Simulation summary

An I atom (in H2ISi; bonded to Si) of reacted SiH2I2 (split into FH2ISi (with F from the slab, with no bond to the surface) and I (on Ti)) on fluorinated anatase TiO2(101), with 5.2 terminal F and 5.2 bridging F per nm² (coverage = 0.86/nm2) was studied in r²SCAN+rVV10 (remark: other products may be lower), where its bond length d(I-Si) equals 2.43 Å and its height above the topmost non-hydrogen atom of the adsorbate-free surface equals 2.0 Å.